Calculated properties

## a regular Si-Si bond with added F near the interface of nitrided SiO2 on Si(001), 1.2 Å into the Si from interface 1
HISS results
remark: one site in one model; a metastable level in HSE06; the defect moves or rebonds away from this site; the same calculation in HSE06 missed its lab check
ε(+1/0) − E_VBM, Si: 1.07 eV
ε(0/-1) − E_VBM, Si: 1.24 eV

## Si(001)/Si₄O₅N₂ interface, Si dangling bond (backed by three Si, a model of the Pb1 centre) near the interface, 1.1 Å from interface 2 on the Si side
HSE06 hybrid DFT results
remark: one site in one model; this method failed its lab check
ε(+1/0) − E_VBM, Si: 0.13 eV
ε(0/-1) − E_VBM, Si: 1.13 eV

## nitrogen vacancy near the Si₃N₄/Si(111) interface, site in the amorphous Si₃N₄ film, 4.2 Å off interface 2, CN = 3 (Si)
HSE06 hybrid DFT results
remark: one site in one model; one charge is only metastable; includes a wider rearrangement of the stack; not converged with the cell's size; this method missed its lab check
ε(0/-1) − E_VBM, Si: 1.66 eV
CTL (0/-1) depth below the Si CBM: -0.54 eV
0/-1 trap level above the valence band edge of amorphous Si₃N₄: 3.00 eV
(0/-1) charge transition level below the CBM of amorphous Si₃N₄: 1.44 eV

## interstitial oxygen near the interfaces of a HfO₂/SiO₂ bilayer dielectric on Si(110), 0.7 Å into the amorphous SiO2 from interface 3, the second interface of SiO2 with HfO2, bonded to 1 Hf + 1 O at charge 0, bonded to 3 Hf at charge -2
HSE06 hybrid DFT results
remark: one site in one model; one charge is only metastable; a lower state of another sort isn't counted; the defect moves or rebonds away from this site; its depth differs with its charge; this method missed its lab check
ε(0/-2) − E_VBM, Si: -1.28 eV
CTL (0/-2) depth below the Si CBM: 2.41 eV
0/-2 trap level above the valence band edge of amorphous HfO₂: 1.30 eV
(0/-2) charge transition level below the CBM of amorphous HfO₂: 4.25 eV
0/-2 trap level above the valence band edge of amorphous SiO₂: 2.00 eV
(0/-2) charge transition level below the CBM of amorphous SiO₂: 5.47 eV

## missing Si atom close to the HfO₂/Si(001) heterointerface, interface 1: upper (001) face of Si next to HfO₂, distance into Si: 8.5 Å, site coordination: 4 Si
r2SCAN meta-GGA results
remark: one site in one model; the same calculation in HSE06 missed its lab check
ε(+1/0) − E_VBM, Si: 0.08 eV